ZrNb<sub>2</sub>N (P4/nmm), (100) facet, 9.8 Å thick film by DFT-HSE06 → work function 3.30 eV
La3Ir2PtSn3 (P-62m), (10-10) surface, 6.5 Å film by r2SCAN+SOC → work function 2.57 eV
Ba<sub>2</sub>Zn<sub>2</sub>SiSn (P-6m2), (11-20) facet, 6.7 Å thick film by DFT-r2SCAN → work function 3.29 eV
Rh<sub>2</sub>InSn, (100) surface slab, film thickness ~9 Å, {110}-oriented with respect to the parent cubic axes, Ga in place of the outermost In by DFT-r2SCAN → work function 4.66 eV
GaAl<sub>2</sub>PAs<sub>2</sub> (Immm), (001) facet, 11.3 Å thick film by DFT (LDA) → work function 4.84 eV
CaMgLaAg (P4mm), (110) facet, 5.3 Å thick film by DFT-PBEsol → work function 3.02 eV
ZrCoGe (Pnma), (010) surface, 5.8 Å film by optPBE-vdW → work function 4.36 eV
Ni<sub>2</sub>AgCuIn<sub>8</sub> (P422), (110) facet, 4.6 Å thick film by HISS → work function 4.24 eV